DFT results

- Pb8S3SeTe4 [R-3m]: r2SCAN a-axis lattice constant 8.880 Å, lattice parameter c 21.72 Å
- A15 V3Pt [Pm-3n], Pd substituting for V, 1 in 24: r2SCAN a-axis lattice constant 4.789 Å, average distance from the dopant site to its 14 nearest neighbors 2.804 Å, per-atom volume change ΔV/V_0 0.338 %
- hexagonal ScSe [P6₃/mmc]: PBEsol a-axis lattice constant 3.732 Å, lattice parameter c 6.613 Å
- hexagonal TiNbCAs [P6̄m2], antimony substitutional on arsenic (next to 6 Ti), on 1 of 8 sublattice sites: r2SCAN a-axis lattice constant 3.280 Å, lattice parameter c 12.02 Å, average distance from the dopant site to its 6 nearest neighbors 2.717 Å, per-atom volume change ΔV/V_0 1.598 %